Task: estimate the r²SCAN+DMFT at 600 K with a fixed double counting, paramagnetic, with an assumed rate for phonons result for cementite (CFe3) [Pnma].
Answer: ρ_DMFT(600 K) 84 μΩ-cm

Task: estimate the a fit to the RPA's screening (on r²SCAN's bands) result for AgGaSe4Zn2 [I-42m].
Answer: reciprocal screening length 1.21 Å⁻¹

Task: estimate the r2SCAN result for ErRbSe3Zn [Cmcm].
Answer: rigidity modulus 16 GPa and Young modulus 40 GPa

Q: What does r2SCAN give for Ti3Cu2O [P4132] (remark: the magnetic order is undecided)?
A: The net magnetic moment μ is 0.00 μB/atom.